{"compound": "cubic TiRu(100) grown on tetragonal FeF2(110)", "method": "r2SCAN+rVV10", "shortest interatomic distance across the interface [Å]": 1.97}
{"compound": "orthorhombic ScAlN2(010) [wurtzite (10-10)] on top of orthorhombic Sr2Ta2O7(010), fit 2", "method": "r2SCAN+rVV10 with HSE06 band edges", "band offset VBM(ScAlN2) − VBM(Sr2Ta2O7) [eV]": 3.33, "band offset CBM(ScAlN2) − CBM(Sr2Ta2O7) [eV]": 3.18}
{"compound": "tetragonal Cu2S(100) on top of cubic CeO2(110)", "method": "r2SCAN+rVV10 with HSE06 band edges", "band offset VBM(Cu2S) − VBM(CeO2) [eV]": 2.10, "band offset CBM(Cu2S) − CBM(CeO2) [eV]": -0.0587}
{"compound": "TiO2(110) (P42/mnm) grown on cubic TbNiSb(110)", "method": "r2SCAN+rVV10", "separation work [J m⁻²]": 1.58, "shortest interatomic distance across the interface [Å]": 2.13, "interface dipole Δ [eV]": 1.10}